First-principles data

Crystal & Case & Functional & Remark & Result \\
\hline
OH-terminated amorphous Al$_{2}$O$_{3}$ (7.2 OH nm⁻²) & reaction [C4H10O3P]* + Ru(tmm)(CO)3 → [C4H10O3P]Ru(tmm)(CO)2* + CO (Ru(tmm)(CO)3 = tricarbonyl(trimethylenemethane)ruthenium) at a full inhibitor layer of butylphosphonic acid (bound by BuPO3H2 + OH* → PC4H10O3* + H2O; 5.4 per nm²), supercell area of 1.11 nm² & rev-vdW-DF2//r2SCAN+rVV10 & not checked against measurements; from a constrained structure, not a true saddle; one patch of a glass that a learned potential made; the reference layer relaxed to a lower form; the slab has a lower form & transition-state energy (relative to the separated reactants) 3.44 eV; activation barrier (from the adsorbed state) 3.94 eV \\
bare (110) face of tungsten & reaction C2H5O* + H2O → EtOH + OH* at a full inhibitor layer of ethanol (bound by EtOH → C2H5O* + ½ H2; 6.7 per nm²), supercell area of 1.48 nm² & RPBE//r2SCAN+rVV10 & r2SCAN+rVV10 missed its lab check on layers' densities and losses & transition-state energy (relative to the separated reactants) 0.29 eV; reaction energy (from the separated reactants to the separated products) -1.23 eV \\
(101) face of α-cristobalite (SiO$_{2}$) bearing 4.9 OCH$_{3}$ groups per square nanometer & reaction OMe* + BuSH → SBu* + MeOH (BuSH = butanethiol), supercell area of 1.63 nm² & ωB97M-V//r2SCAN+rVV10 with a CCSD(T) cluster correction & r2SCAN+rVV10 missed its lab check on barriers & transition-state energy (relative to the separated reactants) 1.49 eV \\
hydroxylated m-ZrO$_{2}$($\bar{1}$11) slab carrying 4.5 bridging OH per nm² & reaction O-H* + Ru(tmm)(CO)3 → O-Ru(CO)3(tmm·H)* (Ru(tmm)(CO)3 = tricarbonyl(trimethylenemethane)ruthenium) at a full inhibitor layer of butanethiol (bound by BuSH + OH* → C4H9S* + H2O; 3.0 per nm²), supercell area of 1.33 nm² & rev-vdW-DF2//r2SCAN+rVV10 & not checked against measurements & transition-state energy (relative to the separated reactants) 0.70 eV; activation barrier (from the adsorbed state) 1.33 eV; shift of the transition-state energy by the inhibitor (inhibited less uninhibited surface, each at its best site) 0.31 eV \\
amorphous Si$_{3}$N$_{4}$ with 4.3×10¹⁴ cm⁻² NH$_{2}$ and 4.3×10¹⁴ cm⁻² NH & reaction [C4H11N]* + MoO2Cl2 → [C4H11N]·MoO2Cl2 at a full inhibitor layer of butylamine (bound by BuNH2 → C4H11N*; 1.7 per nm²), supercell area of 1.16 nm² & rev-vdW-DF2//r2SCAN+rVV10 & not checked against measurements; an unconfirmed saddle; its edge-sharing tetrahedra may be unusually reactive; one patch of a glass that a learned potential made; the slab has a lower form & transition-state energy (relative to the separated reactants) -0.91 eV; activation barrier (from the adsorbed state) 0.73 eV \\
clean C54-TiSi$_{2}$(001) & reaction RuCpEt(CO)2 → Ru(C5H5)(CO)2* + Et* (RuCpEt(CO)2 = dicarbonyl(cyclopentadienyl)(ethyl)ruthenium), supercell area of 1.57 nm² & r2SCAN+rVV10 & this method missed its lab check on barriers; a higher saddle may lie on the way; the slab has a lower form & transition-state energy (relative to the separated reactants) -1.45 eV \\
amorphous Si$_{36}$N$_{22}$C$_{28}$H$_{54}$ (SiCN:H, [H] = 39 at.%) & reaction Si-N + NH3 → Si-NH2 + H-N of one molecule with one Si-N bond, min. found across such bonds & r2SCAN on r2SCAN+rVV10 geometries & barely checked against measurements; the glass is a bond-switching model; probably about 0.2 eV too low, to judge by coupled cluster on molecules & transition-state energy (relative to the free gas and the empty glass) 0.95 eV \\
hydrogenated amorphous silicon carbide (SiC:H) with 42% H (modelled as Si40C44H60) & reaction Si-H + H2 → Si-H + H2 of one molecule with one Si-H bond, at one 1.48 Å bond picked as typical, with the attacked Si bonded to H at 1.48, C at 1.85, C at 1.87 and C at 1.89 Å, and the leaving H to 1 Si & PBE0-D3(BJ) on r2SCAN+rVV10 geometries & barely checked against measurements; the glass is a bond-switching model; other bonds change too; probably about 0.2 eV too low, to judge by coupled cluster on molecules & transition-state energy (relative to the free gas and the empty glass) 2.63 eV; activation barrier (from the molecule's lowest state beside the bond) 2.77 eV \\
amorphous HfO2 with 6.7 OH per nm² & reaction O-H* + Hf(MeCp)2Me(OMe) → O-Hf(MeCp)2Me* + MeOH (Hf(MeCp)2Me(OMe) = methoxo(methyl)bis(methylcyclopentadienyl)hafnium) at a full inhibitor layer of (dimethylamino)trimethylsilane (bound by SiMe3(NMe2) + H* → SiC3H9* + C2H7N; 2.5 per nm²), 1.19 nm² cell & HSE06-D3(BJ)//r2SCAN+rVV10 & not checked against measurements; a surface atom is drawn up, over an unknown barrier; an unconfirmed saddle; one patch of a glass that a learned potential made & transition-state energy (relative to the separated reactants) 1.43 eV; activation barrier (from the adsorbed state) 2.36 eV; shift of the transition-state energy by the inhibitor (inhibited less uninhibited surface, each at its best site) 2.27 eV \\
bare (0001) face of ruthenium & reaction Ru(tmm)(CO)3 → C7H5O3Ru* + H* (by C-H scission; Ru(tmm)(CO)3 = tricarbonyl(trimethylenemethane)ruthenium) at a full inhibitor layer of ethanol (bound by EtOH → C2H5O* + ½ H2; 5.7 per nm²), less one molecule per cell,, supercell area of 1.57 nm² & rev-vdW-DF2//r2SCAN+rVV10 & not checked against measurements; the inhibitors move aside, over an unknown barrier & transition-state energy (relative to the separated reactants) 0.53 eV; activation barrier (from the adsorbed state) 0.87 eV; shift of the transition-state energy by the inhibitor (inhibited less uninhibited surface, each at its best site) 3.57 eV \\
bare (111) face of copper & reaction RuCp2 → C10H9Ru* + H* (by C-H scission; RuCp2 = bis(cyclopentadienyl)ruthenium) at a full inhibitor layer of butanethiol (bound by BuSH → C4H9S* + ½ H2; 6.1 per nm²), less one molecule per cell,, supercell area of 1.48 nm² & r2SCAN+rVV10 & not checked against measurements & transition-state energy (relative to the separated reactants) 1.76 eV; activation barrier (from the adsorbed state) 2.26 eV; shift of the transition-state energy by the inhibitor (inhibited less uninhibited surface, each at its best site) 1.53 eV; reaction energy (from the separated reactants to the adsorbed products) 1.19 eV \\
bare (110) face of molybdenum & reaction [C4H9S]* + Mo(PhEt)2 → [C4H9S]Mo(PhEt)* + PhEt (Mo(PhEt)2 = bis(ethylbenzene)molybdenum) at a full inhibitor layer of butanethiol (bound by BuSH → C4H9S* + ½ H2; 5.9 per nm²), supercell area of 1.54 nm² & rev-vdW-DF2//r2SCAN+rVV10 & not checked against measurements; a structure isn't fully relaxed; from a constrained structure, not a true saddle; its electronic state is in doubt & transition-state energy (relative to the separated reactants) 8.05 eV \\
bare TiN(100) surface & reaction Mo(PhEt)2 → C16H19Mo* + H* (by C-H scission, on the surface's metal atoms; Mo(PhEt)2 = bis(ethylbenzene)molybdenum) at a full inhibitor layer of butanethiol (bound by BuSH → C4H9S* + ½ H2; 5.6 per nm²), supercell area of 1.78 nm² & rev-vdW-DF2//r2SCAN+rVV10 & not checked against measurements; a structure isn't fully relaxed; from a constrained structure, not a true saddle; the inhibitors move aside, over an unknown barrier; the reference layer relaxed to a lower form & transition-state energy (relative to the separated reactants) 4.16 eV; shift of the transition-state energy by the inhibitor (inhibited less uninhibited surface, each at its best site) 3.98 eV \\
OH-terminated amorphous Ta$_{2}$O$_{5}$ (4.7 OH nm⁻²) & reaction O-[C4H12NSi]* + HfCl4 → O-HfCl3* + [C4H12NSi]Cl at a full inhibitor layer of bis(dimethylamino)dimethylsilane (bound by SiMe2(NMe2)2 + H* → SiC4H12N* + C2H7N; 3.1 per nm²), supercell area of 1.27 nm² & optB88-vdW//r2SCAN+rVV10 & not checked against measurements; one patch of a glass that a learned potential made; the slab has a lower form & transition-state energy (relative to the separated reactants) 1.26 eV; activation barrier (from the adsorbed state) 1.85 eV; reaction energy (from the separated reactants to the adsorbed products) -0.02 eV; reaction energy (from the separated reactants to the separated products) 0.09 eV \\
OSG (SiCOH) with two methyl groups per three Si atoms (modeled as Si$_{27}$C$_{18}$O$_{45}$H$_{54}$) & reaction Si-O + HCl → Si-Cl + H-O of one molecule with one Si-O bond, at a typical Si–O–Si linkage of 145°, breaking bond 1.62 Å, target Si bonded to 4 O, leaving O to 2 Si & rev-vdW-DF2 on r2SCAN+rVV10 geometries & barely checked against measurements; the glass is a bond-switching model; probably about 0.2 eV too low, to judge by coupled cluster on molecules & transition-state energy (relative to the free gas and the empty glass) 1.21 eV; activation barrier (from the molecule's lowest state beside the bond) 1.56 eV \\